Simulation summary

At the DFT-PBE level, a sheet of MoTe2 (-1% biaxial strain in its plane) shows an ionization potential of 4.79 eV. At the DFT-PBE level, a two-dimensional (2D) nanosheet of GeBi2Te4 shows an ionization potential of 5.12 eV. According to DFT-PBEsol, a two-dimensional (2D) nanosheet of WMoS4 (biaxial strain ε_∥ = +1%) has an ionization potential of 5.88 eV. At the DFT-PBE level, a sheet of LaOBiS2 (+1% biaxial strain in its plane) shows an ionization potential of 5.33 eV. At the DFT (LDA) level, a sheet of AlSe shows an ionization potential of 5.18 eV. At the PBE0@PBE level, a two-dimensional (2D) nanosheet of Ge2SeTe (uniaxial ΔL/L_0 = -2% along the in-plane direction orthogonal to a shortest lattice vector) shows an ionization potential of 4.71 eV. At the DFT (LDA) level, a sheet of MgSn2O3 shows an ionization potential of 5.14 eV. According to DFT-PBE, a two-dimensional (2D) nanosheet of CrPCl (uniaxial ΔL/L_0 = +3% along the in-plane direction orthogonal to a shortest lattice vector) (remark: doubtful) has an ionization potential of 6.32 eV. According to DFT-PBEsol, a two-dimensional (2D) nanosheet of CuGaBr4 has an ionization potential of 5.23 eV. According to HSE06@PBE, a two-dimensional (2D) nanosheet of Ga4Te2SeS (remark: doubtful) has an ionization potential of 5.85 eV. At the HSE06@PBE level, a two-dimensional (2D) nanosheet of Hf2ZrS2Se4 (uniaxial ΔL/L_0 = +2.25% along the in-plane direction orthogonal to a shortest lattice vector) shows an ionization potential of 6.27 eV. According to HSE06+D3(BJ), a two-dimensional (2D) nanosheet of GaS has an ionization potential of 6.82 eV. At the DFT-PBEsol level, a sheet of Bi3SbTe6 shows an ionization potential of 5.23 eV. At the DFT-HSE06 level, a sheet of WMoS2Se2 (+3.2% uniaxial strain along a shortest lattice vector, other dimensions held) shows an ionization potential of 5.95 eV. According to DFT-r2SCAN, a two-dimensional (2D) nanosheet of Ti2Cl3Br3 (remark: doubtful) has an ionization potential of 5.76 eV. At the DFT-PBE level, a two-dimensional (2D) nanosheet of MoSe2 (uniaxial ΔL/L_0 = +1.2% along the in-plane direction orthogonal to a shortest lattice vector) shows an ionization potential of 5.33 eV. According to SCAN, a two-dimensional (2D) nanosheet of PbSnI4 has an ionization potential of 6.33 eV. At the HSE06@PBE level, a two-dimensional (2D) nanosheet of GeYSbSe4 (using the GeBiSbSe4 cell parameters) shows an ionization potential of 6.12 eV. At the PBE+rVV10L level, a two-dimensional (2D) nanosheet of Sr3SnO4 (remark: doubtful) shows an ionization potential of 3.05 eV. According to DFT (LDA), a two-dimensional (2D) nanosheet of MoSTe (remark: doubtful) has an ionization potential of 4.52 eV. At the DFT (LDA) level, a sheet of InTe shows an ionization potential of 5.21 eV. At the HSE06@PBE level, a two-dimensional (2D) nanosheet of Ga2SeS (biaxial strain ε_∥ = -1%) (remark: doubtful) shows an ionization potential of 6.56 eV. According to DFT-PBE, a two-dimensional (2D) nanosheet of HfPtSSe3 (biaxial strain ε_∥ = +3%) (remark: doubtful) has an ionization potential of 5.64 eV. According to DFT-r2SCAN, a sheet of Mg2ClBr3 has an ionization potential of 7.78 eV. At the DFT-r2SCAN level, a two-dimensional (2D) nanosheet of In2SeS (remark: doubtful) shows an ionization potential of 6.48 eV. At the DFT (LDA) level, a sheet of Mo2S3Se (-0.5% biaxial strain in its plane) (remark: doubtful) shows an ionization potential of 5.77 eV. At the TPSS level, a sheet of CdBr2 (on the lattice of HgBr2) shows an ionization potential of 7.37 eV. At the DFT-HSE06 level, a sheet of TiS2 shows an ionization potential of 5.99 eV. According to DFT-PBE, a two-dimensional (2D) nanosheet of Sb2SeTe2 (remark: doubtful) has an ionization potential of 5.05 eV. At the LAK level, a two-dimensional (2D) nanosheet of Sn3Se5S (biaxial strain ε_∥ = -1%) (remark: doubtful) shows an ionization potential of 6.47 eV. At the DFT-r2SCAN level, a two-dimensional (2D) nanosheet of TlI shows an ionization potential of 5.48 eV. At the PBE+D3(BJ) level, a two-dimensional (2D) nanosheet of Bi2Te3 shows an ionization potential of 5.41 eV.